Computed values

NiSe (nickel selenide) in Cmcm by r²SCAN → elastic shear modulus 41 GPa, E-modulus 107 GPa
Ni21Sn2B6 in Fm-3m by r²SCAN → elastic shear modulus 86 GPa, E-modulus 231 GPa
Ti4CuAu3 in P4/nmm by r²SCAN → elastic shear modulus 68 GPa, E-modulus 177 GPa
Cu9O10 in P-1 by r²SCAN+U+rVV10 → elastic shear modulus 34 GPa, E-modulus 91 GPa
Dy5Lu3Ir2In2 in F-43m by r²SCAN → elastic shear modulus 34 GPa, E-modulus 88 GPa
PdInSe2 in R-3m by r²SCAN → elastic shear modulus 33 GPa, E-modulus 88 GPa
HgCrO4 (mercuric chromate) in Cmcm by r²SCAN → elastic shear modulus 7 GPa, E-modulus 21 GPa
Si2OSeS2 in P-4n2 by r²SCAN → elastic shear modulus 18 GPa, E-modulus 40 GPa